First-principles data

Within r2SCANh, ordered In<sub>0.4</sub>Ga<sub>0.6</sub>Sb (space group C2, #5) is found to have a calculated largest spacing between adjacent energy levels near the Fermi level of 0.761 eV and a calculated energy gap between occupied and unoccupied states of 0.761 eV. Measurements on In0.4Ga0.6Sb (alloy, F-43m) find a band gap of 0.4 eV (polycrystal, 300 K, electrical and optical). A (110) film of FeCo (about 10 Å thick, with Mn for the outermost Co) was studied in PBEsol, where its mean density of states in a window of roughly ±0.2 eV centred on E<sub>F</sub> equals 0.934 states/eV per atom, its spin polarization near E<sub>F</sub> equals -25.88 % and its maximum spin magnetic moment on a single atom equals 2.903 Bohr magnetons. Within PBEsol, yttrium nickel borocarbide (space group I4/mmm, #139) is found to have a cell parameter a of 3.507 Å, a c-axis length of 10.30 Å, a calculated density of 6.290 g cm⁻³, a mean nearest-neighbour (NN) spacing of 1.847 Å and a shortest interatomic distance d<sub>min</sub> of 1.493 Å. Experimentally, it has a = 3.527, c = 10.553 Å (100 K). Within mBJ, a Se atom occupying a P lattice site (Se<sub>P</sub>) in B3 aluminum phosphide (on 1 of 16 sublattice sites) (remark: doubtful) is found to have a net magnetic moment of the simulation cell (spin only) of 0.095 Bohr magnetons and a maximum spin magnetic moment on a single atom of 0.001 Bohr magnetons. Within TPSS, the (11-20) surface of NaSnP (space group P6<sub>3</sub>mc, #186) (5.9 Å thick layer) is found to have a conduction band minimum below the vacuum level of 3.1 eV. Within MS2, the (001) surface of Li<sub>4</sub>PH (space group I4<sub>1</sub>/a, #88) (6.0 Å thick layer) is found to have a VBM depth below vacuum of 3.4 eV. Within PBEsol, a neutral P monovacancy (V<sub>P</sub>) (next to 6 Os and 3 Ti) in TiOsP (space group P31m, #157) (27-atom supercell) is found to have an average displacement of first-nearest-neighbor atoms away from the defect site of -0.138 Å and a largest atomic shift in the host crystal of 0.270 Å. The (100) surface of MoGeSi (space group Cmmm, #65) (7.0 Å thick layer) was studied in optB88-vdW, where its calculated band gap E<sub>g</sub> equals 0.0 eV.